Simulation summary

NbMoSi2C4 (P3m1), Sb substituting for Si (site 1 of 2), 1 in 8 by HSE03 → density of states within about 0.4 eV of the Fermi level 0.385 states/eV per atom